Calculated properties

Co3Zn (Imm2)
functional: PBEsol
enthalpy of formation: 0.05 eV per atom

Nb5Se2 (I4/mmm), on the lattice of Nb5Te2
functional: rev-vdW-DF2
N(E) within ~0.2 eV of EF: 0.890 states/eV per atom